Computed values

GeAsSe (001) surface [Pnna, #52] by r²SCAN+D4 => VBM depth below vacuum 5.89 eV